Calculated properties

Compound; Symmetry; System; Method; Calculated band gap (+) or band overlap (−) with spin–orbit coupling [eV]
RbNaIn2Te4; I422; temperature: 300, doping: 20; r2SCAN's bands with HSE06's correction to the gap (with spin-orbit coupling); 1.52